Formula; Method; Y-N internuclear distance to the outgoing ligand in the undissociated reactant [Å]; Total bond order to the leaving ligand (Wiberg-Mayer analysis); Compliance-based force constant of the bond that breaks [N/m]; sum of Bader atomic charges over the leaving ligand in the reactant [e]; ΔE_elec for dissociation into unrelaxed fragments [kJ mol⁻¹]
gas-phase reaction YCp2(NEt2) → YCp2 + NEt2; PBE0-D3(BJ); 2.178; 0.79; 197; -0.71; 349
gas-phase reaction YCp2(NH2) → YCp2 + NH2; PBE0-D3(BJ); 2.149; 1.00; 231; -0.69; 420